Simulation summary

With DFT-PBEsol, we obtain for the lithium silver sulfide LiAgS in Cmme, no. 67 a formation energy of -0.7 eV/atom. Calculations on SrSnS3 in C2/m with SevenNet-l3i5 (machine-learned potential) yield a formation energy of -1.0 eV/atom. Calculations on MgLaCuP2 in P3m1 with DFT-HSE06 (remark: doubtful: it includes the strain energy of another functional's geometry) yield a formation energy of -1.1 eV/atom. With DFT-PBEsol, we obtain for the mercury tin bismuth arsenide Hg₂Sn₂Bi₃As in C2, no. 5 a formation energy of 0.1 eV/atom.